We ran the mean of r²SCAN and BEEF-vdW on oxygen on a monolayer of Mo on Ru(0001) at +1.5% strain and found that its O adsorption energy at 1/4 ML coverage is -4.39 eV and its swap energy of the two topmost layers of the oxygen-covered surface is 0.46 eV atom⁻¹.
When a Σ5(210) grain boundary in Cu with C in hole 2 is calculated with r²SCAN (our DFT code, on a learned potential's structure, mesh ang: 32), the E_seg per defect is -0.94 eV.
When the O adlayer formed by exposing a monolayer of Pd on Au(111) to 10 langmuir of O2 at 450 K is calculated with kinetic Monte Carlo on r²SCAN (VASP), the O* coverage is 0.12 ML.
When the Ru(10-12) GB with O_i at site 1 is calculated with r²SCAN (CP2K, on a learned potential's structure, mesh ang: 28, transmission mesh ang: 130), the specific grain boundary resistance is 0.73 fΩ m².
We ran DFT-HSE06 on H diffusion (q = +1) via O-Si⁴⁺-O around site 16 in thick SiO2/Si(001) interface model D (Si-O-Si bond angles of 131° and 139°) and found that its defect formation energy E_form (atom referenced to its energy in c-Si, reference host in the same charge state) is -1.63 eV, its reaction energy ΔE for the diffusion step is 0.440 eV and its Em is 1.09 eV.
When substitutional B on Si site 1 (1 Ti and 4 Si neighbors) in layer 1 of the a-Ti0.50Si0.50/Si interface (sample 10) is calculated with r²SCAN (our DFT code, unrelaxed, k points: 4), the segregation energy relative to the bulk is -0.79 eV and the ΔΦBn is 0.178 eV.
When Ga for Ge in the film (site 6, with 3 Ti, 1 Ge and 2 Si as neighbours) at a contact of amorphous Ti0.33(Si,Ge)0.67 on Si0.5Ge0.5, sample 3 is calculated with r²SCAN (our DFT code, unrelaxed, k points: 2), the segregation energy relative to the bulk is -0.51 eV and the ΔΦBn is 0.043 eV.
We ran r²SCAN (our DFT code, on VASP's structure, k points: 4) on Sn replacing Ge in layer 2 at an amorphous Ti0.33(Si,Ge)0.67 contact to Si0.5Ge0.5 (sample 4, site 4, nearest neighbours: 1 Ti, 3 Ge, 1 Si) and found that its segregation energy relative to the bulk is 0.01 eV and its ΔΦBn is -0.01 eV.
When substitutional Al on Si site 3 (2 Ti and 4 Si neighbors) in layer 2 of the a-Ti0.50Si0.50/Si interface (sample 14) is calculated with HSE06 with spin–orbit coupling, the segregation energy relative to the bulk is -1.94 eV and the ΔΦBn is 0.220 eV.
When O_ads on Ru/Au(111) capped with one monolayer of Rh (strain = +1%) is calculated with the mean of r²SCAN and BEEF-vdW, the O adsorption energy at 1/4 ML coverage is -2.41 eV, the O adsorption energy (θ = 1/4 → 1/2 ML) is -1.56 eV and the differential Ead of O (θ from 1/2 to 1 ML) is -1.06 eV.
When substitutional P on Si site 1 (2 Pt and 2 Si neighbors) in layer 1 of the a-Pt0.50Si0.50/Si interface (sample 2) is calculated with DFT-r2SCAN, the ΔV on dopant incorporation is 0.965 Å^3, the remaining energy difference once the dopant is removed is 0.00063 eV and the unsigned residual change in volume following dopant removal is 0.17 Å^3.
When Bi migrating along the Si⁰–Si³⁺–O path at the Si(001)/SiO2 interface (model A, entry 1, Si–Si distance 2.39 Å, Si–O–Si angle 118°) under -0.5% strain is calculated with HSE06 (VASP, on a learned potential's structure, mesh: 2), the Em is 0.83 eV.